Ba2Hf2O5S in I4/mmm, -2.25% uniaxial strain along [110] by DFT-PBE -> orientationally averaged effective hole mass (harmonic average) 0.504 m₀, strain energy 6.710 meV/atom, longitudinal stress in uniaxial tension (+) or compression (−) -5.859 GPa
B2 RuAl in Pm-3m, cubic, biaxially strained by +0.5% in the (111) plane by PET-MAD-S 1.6 (machine-learned potential) -> strain energy 0.808 meV/atom, average in-plane stress (σxx + σyy)/2 (tensile > 0) 1.965 GPa